Computed values

In2Ga2Se3Te (P3m1) / PW91 / calculated widest gap near the Fermi level 0.290 eV / calculated gap between filled and empty levels 0.290 eV
Pb3ZrHfSnO9 (Pm) / PBEsol / formation energy -2.25 eV per atom